Simulation summary

LaLu14AgBi16O48 [P1], no spin by r²SCANh => calculated E_g 1.80 eV
CsThIr4Ge4 [P4mm] by r2SCAN => calculated E_g 0.00 eV
Ba4SnTe5 [I4] by HSE06 => calculated E_g 2.34 eV
Zn3SbTe2 [Cmc21] by r²SCAN+rVV10 => calculated E_g 0.00 eV